Al7 Ca6 Pd16 [Fm-3m] was studied in DFT (r2SCAN), where its E_form equals -0.8 eV atom⁻¹.

Within DFT (r2SCAN), Rb2HfSi3O9 [P63/m] is found to have a magnetic moment of 0.0 μ_B/atom.

Co2 Hf1 Mo1 Si2 [Cmc2₁] was studied in r²SCAN+rVV10, where its compression modulus equals 227 GPa.

Within hybrid DFT (HSE06), As1 Sc3 Se3 [I4₁32] is found to have a theoretical electronic band gap of 0.6 eV.

Within DFT (r2SCAN), the (001) facet of As4 In2 Pr5 [I4/mmm] (remark: on the Pr side of (001), next to In and Pr) is found to have a r2SCAN dissociative adsorption energy of H₂ (adjacent fragments) of -0.72 eV.

Within DFT (r2SCAN), Cd1 N2 Si1 [Pna2₁] is found to have a magnetic moment of 0.0 μ_B/atom.

Within DFT (r2SCAN), a neutral N-site vacancy in N1 Zn1 Zr6 [P-1] is found to have a vacancy-induced change in total magnetic moment of 0.00 Bohr magnetons.

The (1-11) facet of Ag2 Li3 Mg3 Na4 Te8 [P1] was studied in DFT (r2SCAN), where its γ_surf equals 0.3 J/m2.

Within hybrid DFT (HSE06), Ag1 Ba3 F1 O6 Te1 [P2₁/m] is found to have a theoretical direct band gap of 2.53 eV and a theoretical band gap including spin-orbit coupling of 2.51 eV.

The (001) facet of C2 Gd1 O4 Ti4 [P2/m] was studied in DFT (r2SCAN), where its work function equals 2.8 eV.

The (130) facet of Cu1 In1 S3 Sr1 [Cmcm] was studied in r²SCAN+rVV10, where its ionization potential equals 4.5 eV.

Within DFT (r2SCAN), Se3 Si5 Zr4 [P4mm] is found to have an E_form of -1.0 eV atom⁻¹.

Within DFT (r2SCAN), the (101) facet of Cu2 K4 S1 Te2 [I-42m] is found to have a γ_surf of 0.1 J/m2.

S1 Se1 Si2 Ti2 [P4mm] was studied in DFT (r2SCAN), where its mean atomic volume equals 16 Å3/atom.

Within DFT-PBEsol, B4 Ba2 In4 La1 N4 [P-6m2] is found to have a weighted surface energy of the Wulff shape of 0.27 J/m2, a relative area of the most exposed facet family in the Wulff construction of 83 %, a flatness of the Wulff polyhedron of 9.53, a particle elongation (Gibbs–Wulff construction) of 1 and a sphericity of the Wulff shape of 0.46.

Ag1 Ge22 Mg1 O47 [Pm] was studied in DFT (r2SCAN), where its E_form equals -1.7 eV atom⁻¹.

orthorhombic Y₂TiO₅ was studied in DFT (r2SCAN), where its magnetic moment equals 0.0 μ_B/atom.

Within DFT (r2SCAN), YbNiP [P63/mmc] (remark: the magnetic order is undecided) is found to have a maximum local magnetic moment of 0.39 Bohr magnetons, a volume magnetization μ0M of 0.05 T, a modulus of the electron spin polarization P(EF) of 40 % and an energy by which FM order is favored over the best competing order of -1 meV per magnetic atom.

Within DFT (r2SCAN), Al5 Cu1 O8 [P4₃32] is found to have a compression modulus of 227 GPa.

ZnBrCl [I212121] was studied in DFT (r2SCAN), where its E_form equals -1.2 eV atom⁻¹.

B2 C3 Ti5 [Cmmm] was studied in DFT (r2SCAN), where its magnetic moment equals 0.0 μ_B/atom.

Within r²SCAN+rVV10, the (102) facet of copper selenophosphate (Cu₃PSe₄) [I-42m] is found to have a γ_surf of 0.5 J/m2.

Sc2SnS4 [C2/m] was studied in r²SCAN+rVV10, where its magnetic moment equals 0.0 μ_B/atom.

Within r²SCAN+rVV10, K1 Se2 [Fmmm] (remark: the magnetic order is undecided) is found to have a maximum local magnetic moment of 0.07 Bohr magnetons, a volume magnetization μ0M of 0.01 T, a modulus of the electron spin polarization P(EF) of 52 % and an energy by which FM order is favored over the best competing order of 1.4 meV per magnetic atom.

Within evGW0, calcium nitride fluoride (Ca₂NF) [I4₁/amd] is found to have a theoretical electronic band gap of 3.6 eV.

C1 Ge2 Ta2 [P6₃/mmc] was studied in DFT (r2SCAN), where its compression modulus equals 170 GPa.

Within DFT (r2SCAN), Ga2 Ir5 Ti1 [I4/mmm] is found to have an E_form of -0.6 eV atom⁻¹.

The (001) facet of Co1 Nb4 S9 [Cm] was studied in r²SCAN+rVV10, where its γ_surf equals 0.1 J/m2.

Within hybrid DFT (HSE06), Ti12GeW2O32 [C2] is found to have a theoretical electronic band gap of 3.9 eV.

Within DFT (r2SCAN), Al3 N6 Nd8 [P-3m1] (remark: 4f moments left out) is found to have a magnetic moment of 0.0 μ_B/atom.

Cu1 Hg2 Na2 Y2 [I4/mmm] was studied in r²SCAN+rVV10, where its magnetic moment equals 0.0 μ_B/atom.

Within r²SCAN+U, Cd2 Co1 O6 Te1 [P2₁/c] is found to have a ρ_calc of 7.27 g/cm3 and an E_compound − E_competing phases of 6 meV per atom.